DFT results

1. SrWON2 (Pna21, no. 33): rev-vdW-DF2 formation energy -1.6 eV per atom
2. LuCo2Si2 (I4/mmm, no. 139): r2SCAN formation energy -0.8 eV per atom
3. K3Na3Bi2 (P-4m2, no. 115): r2SCAN+rVV10 formation energy -0.5 eV per atom
4. WBe2C2 (P63/mmc, no. 194), ISPIN = 1: HSE06 formation energy -0.2 eV per atom
5. La14Ti12O45 (P-3): r2SCANh formation energy -3.7 eV per atom
6. TiV2O7 (P21/c, no. 14): r2SCAN+U formation energy -2.6 eV per atom
7. CdSn3GeTe3Se2 (P3m1, no. 156): r2SCANh formation energy -0.3 eV per atom
8. Sn4As3Se (I4/mmm): PBEsol formation energy -0.2 eV per atom
9. Y2RuB6 (Pbam, no. 55): r2SCAN formation energy -0.7 eV per atom
10. Hf3Mo (R-3m, no. 166): r2SCAN formation energy 0.2 eV per atom
11. Hg3As4O8 (P21/c, no. 14): r2SCAN+rVV10 formation energy -1.0 eV per atom
12. DyHfN2I (P3m1): r2SCAN formation energy -1.8 eV per atom
13. CsRbNi2Cr3O12 (P213): r2SCAN+U formation energy -1.8 eV per atom
14. TbScB4 (P6/mmm, no. 191): r2SCAN formation energy -0.8 eV per atom
15. aluminium antimonide (AlSb) (Pbam, no. 55): r2SCAN+rVV10 formation energy -0.2 eV per atom [observed: AlSb (F-43m): formation enthalpy = -50.4 kJ/mol, or -0.261 eV/atom (298 K)]
16. Hf3ZrB4N (Pmmm): PBEsol formation energy -1.2 eV per atom
17. KSb3S5 (P21/c): r2SCAN+rVV10 formation energy -0.6 eV per atom
18. MgAlSiP3 (Cc, no. 9): r2SCAN formation energy -0.6 eV per atom
19. CaTl2 (P63/mmc, no. 194): r2SCAN formation energy -0.4 eV per atom
20. TiNi3 (P63/mmc, no. 194): r2SCAN formation energy -0.5 eV per atom [observed: TiNi3 (hexagonal, P63/mmc): formation enthalpy = -139.3 kJ/mol (298 K)]
21. InTeI (Pmmn, no. 59): optB86b-vdW formation energy -0.3 eV per atom
22. La3Cu3BiAs3 (R3c): r2SCAN formation energy -0.9 eV per atom
23. CdSiO3 (I41/a): r2SCAN formation energy -2.3 eV per atom [observed: CdSiO3 (monoclinic, P21/c): formation enthalpy = -1189 kJ/mol (298 K)]
24. Zr3Te2Cl6 (P-3m1, no. 164), ISPIN = 1: r2SCAN+rVV10 formation energy -1.8 eV per atom